Simulation summary

According to PBE+D3(BJ), a neutral Hf vacancy in HfSeTe (P3m1) (27-atom cell) has a mean outward shift of the defect site's first shell of neighbours of 0.002 Å and a largest shift of a host atom of 0.070 Å.
According to PBEsol, a V<sub>Hf</sub><sup>0</sup> center in FeB-type hafnium monosilicide (supercell size: 32 atoms) has a mean outward shift of the defect site's first shell of neighbours of -0.084 Å and a largest shift of a host atom of 0.119 Å.
At the PBE level, a neutral In vacancy in Nb6InSn (Pm-3) (32-atom cell) shows a mean outward shift of the defect site's first shell of neighbours of -0.065 Å and a largest shift of a host atom of 0.066 Å.
At the PBE level, a V<sub>Al</sub><sup>0</sup> center (site 1 of 3) in ZnAl<sub>6</sub> (R-3m) (supercell size: 28 atoms) shows a mean outward shift of the defect site's first shell of neighbours of -0.036 Å and a largest shift of a host atom of 0.082 Å.
According to PBE, a V<sub>Zn</sub><sup>0</sup> center (site 8 of 8) in zinc sulfide (P3m1) (supercell size: 48 atoms) has a mean outward shift of the defect site's first shell of neighbours of -0.038 Å and a largest shift of a host atom of 0.082 Å.
At the PBEsol level, a neutral S vacancy (site 2 of 3) in Zn2SSe (P3m1) (36-atom cell) shows a mean outward shift of the defect site's first shell of neighbours of -0.115 Å and a largest shift of a host atom of 0.654 Å.
At the r2SCAN+rVV10 level, a W<sub>Se</sub><sup>0</sup> center (site 4 of 4) in NbWMo<sub>2</sub>Se<sub>8</sub> (P-6m2) (supercell size: 36 atoms) shows a mean outward shift of the defect site's first shell of neighbours of -0.209 Å and a largest shift of a host atom of 0.217 Å.
According to PBE, a V<sub>Be</sub><sup>0</sup> center (site 3 of 3) in Be<sub>5</sub>Pd (Cm) (36-atom supercell at -0.5% (110) epitaxial strain) has a mean outward shift of the defect site's first shell of neighbours of -0.070 Å and a largest shift of a host atom of 0.093 Å.